{"compound": "unsupported 6-cation-layer (001) slab cleaved from ferroelectric o-Hf0.5Zr0.5O2 (Pca21)", "system": "polar axis c, Hf and Zr in alternate planes, 1×2 cell, with 2 × (OH⁻ added on the positive face and H⁺ added on the negative face), doped with 1 Si for Hf per 53 Å² cell, dopants in the middle layers", "method": "r²SCAN+rVV10", "remark": "not checked against measurements; the doped film is only metastable", "mean effective coordination number (ECoN) of Si": 4.0, "average Si bond length [Å]": 1.668, "mean QTAIM charge of Si [e]": 3.20, "average bond vector change in regions remote from the dopants [Å]": 0.09}